Tl4CuAg3S4 in I-42m, No. 121 | r2SCAN+rVV10 (remark: doubtful: the cell and its end members may not have kept one structure) | energy of mixing from TlCuS and TlAgS in the P4/nmm structure: 17.64 meV/atom